At the transition-state theory on rev-vdW-DF2//r2SCAN+rVV10 level, the reaction Ga(CH3)3(g) → Ga(CH3)2* + CH3* (dissociative adsorption; Ga(CH3)2 goes to the P atom and CH3 to the In atom) at two bonded surface atoms (bare In and bare P) on pristine InP(110) (periodic cell with a 1.47 nm² cross section) (remark: r2SCAN+rVV10 missed its lab check on barriers) shows a lg(r/s⁻¹) per vacant site for reaction from the gas phase at 400 °C and 1 Torr of 4.3, a lg(r/s⁻¹) per vacant site for reaction from the gas phase at 550 °C and 1 Torr of 3.6, a lg(r/s⁻¹) per vacant site for reaction from the gas phase at 700 °C and 1 Torr of 3.1, a lg(k/s⁻¹) for passage over the barrier from the adsorbed state at 400 °C of 9.4, a lg(k/s⁻¹) for passage over the barrier from the adsorbed state at 550 °C of 9.9 and a lg(k/s⁻¹) for passage over the barrier from the adsorbed state at 700 °C of 10.3.
At the transition-state theory on HSE06-D3(BJ)//r2SCAN+rVV10 level, the reaction [CH3O3S]* + Ru(EtCp)2 → EtCp* + [CH3O3S]Ru(EtCp) (Ru(EtCp)2 = bis(ethylcyclopentadienyl)ruthenium) at a full inhibitor layer of methanesulfonic acid (bound by MeSO3H + OH* → CH3SO3* + H2O; 0.7 per nm²) on SiOCH, modeled as methylated amorphous SiO$_2$ with 2.8 Si-CH$_3$ and 1.4 OH per nm² (A = 1.45 nm², P = 10 Pa) (remark: not checked against measurements; a higher saddle may lie on the way; from a constrained structure, not a true saddle; one patch of a glass that a learned potential made; the slab may have a lower form; with estimated vibrations) shows a log10 of the rate constant from the adsorbed state in s⁻¹ at 250 °C of -27.5.